Simulation summary

r2SCAN meta-GGA predicts that orthorhombic magnesium hydroxyfluoride (Pnma, orthorhombic) has a high-frequency relative permittivity of 2.23, an ionic dielectric constant ε_ion of 3.66, a real part of the refractive index of 1.49, a birefringence Δn of 0.005, an electronic zero-frequency reflectivity R(0) of 0.039 and an electronic polarizability α_e of 2.50 Å³ per formula unit.

r2SCAN+rVV10 gives PtSe2 (R-3m) a pressure derivative of the highest mode frequency of 0.9 cm-1/GPa, a mode Grüneisen parameter of the highest-frequency phonon of 0.12, a lowest mode gamma of vibrations at 50 cm-1 or higher of 0.12 and a bulk modulus of elasticity of 32 GPa.

r2SCAN + spin-orbit coupling predicts that p-type carriers in rhombohedral Ca₂Ti₇O₁₆ (R-3, rhombohedral) has a Seebeck coefficient at 600 K and a carrier concentration of 1e+18 cm⁻³ of 766 μV/K, a Seebeck coefficient at 600 K and a carrier concentration of 1e+19 cm⁻³ of 567 μV/K, a Seebeck coefficient at 600 K and a carrier concentration of 1e+20 cm⁻³ of 370 μV/K and a Seebeck coefficient at 600 K and a carrier concentration of 1e+21 cm⁻³ of 186 μV/K.

r2SCAN+rVV10 and r2SCAN gives triclinic In₂SiS₃ (P-1, triclinic) an average longitudinal optical (LO) phonon energy of 19 meV.